Calculated properties

[PET-OMAD-S+D3(BJ) (machine-learned potential)] Li2Nb2Se3S [P3m1, #156], uniaxial strain ∥ [11-20]: +3%: lowest optical phonon at the zone centre (negative if imaginary) = 54.79 cm⁻¹
[PET-OMat-S (machine-learned potential)] Pd5Zn [Cmmm, #65]: lowest optical phonon at the zone centre (negative if imaginary) = 111.2 cm⁻¹
[MACE-MPA-0 (machine-learned potential)] Ag2PS3 [Imm2], on the lattice of Ag2AsS3: lowest optical phonon at the zone centre (negative if imaginary) = -114.5 cm⁻¹
[PBEsol] CuCd2GaSe4 [I-42m]: lowest optical phonon at the zone centre (negative if imaginary) = 48.97 cm⁻¹, mean lattice thermal conductivity at 300 K = 4.537 W/(m K), lattice thermal conductivity across the c axis at 300 K = 4.655 W/(m K), lattice thermal conductivity along the c axis at 300 K = 4.299 W/(m K), mean lattice thermal conductivity at 300 K with a single isotope of each element = 4.588 W/(m K)
[PET-OMat-S (machine-learned potential)] La2Ni2Sn [Immm, #71]: lowest optical phonon at the zone centre (negative if imaginary) = 86.11 cm⁻¹
[GAM] Li3SbSe2Te2 [Cmm2]: lowest optical phonon at the zone centre (negative if imaginary) = 39.04 cm⁻¹
[PET-MAD-S 1.6+D3(BJ) (machine-learned potential)] CdZn4S4Te [R3m, #160]: lowest optical phonon at the zone centre (negative if imaginary) = 33.48 cm⁻¹, mean lattice thermal conductivity at 300 K = 8.154 W/(m K), lattice thermal conductivity across the c axis at 300 K = 9.603 W/(m K), lattice thermal conductivity along the c axis at 300 K = 5.258 W/(m K), mean lattice thermal conductivity at 300 K with a single isotope of each element = 8.482 W/(m K)
[r²SCAN+D3(BJ)] AlTe [R3m, #160]: lowest optical phonon at the zone centre (negative if imaginary) = 51.03 cm⁻¹, mean lattice thermal conductivity at 300 K = 17.21 W/(m K), lattice thermal conductivity across the c axis at 300 K = 25.05 W/(m K), mean lattice thermal conductivity at 300 K with a single isotope of each element = 19.54 W/(m K)
[PBEsol] Sr2ZnSe2F2 [P-4m2, #115], keeping the Sr2ZnTe2F2 lattice: lowest optical phonon at the zone centre (negative if imaginary) = 45.38 cm⁻¹
[rev-vdW-DF2] Au2ZnGe [Fm-3m, #225]: lowest optical phonon at the zone centre (negative if imaginary) = 65.33 cm⁻¹
[PET-OMAD-S+D3(BJ) (machine-learned potential)] Ba4Se2BrCl3 [Cm, #8]: lowest optical phonon at the zone centre (negative if imaginary) = 45.25 cm⁻¹
[PET-MAD-S 1.6 (machine-learned potential)] Ti2Ru2C3N [Cmmm, #65]: lowest optical phonon at the zone centre (negative if imaginary) = -144.5 cm⁻¹